We ran r²SCAN on near-interface oxygen vacancy in a-Y2O3/a-SiO2 (d = 4.3 Å from interface 1 into a-SiO2, local coordination 2 × Si) (remark: one site in one model; a metastable level in HSE06; not converged with the cell's size; the same calculation in HSE06 missed its lab check) and found that its thermodynamic transition level ε(+2/+1) relative to the valence band maximum of amorphous Y2O3 is 1.90 eV.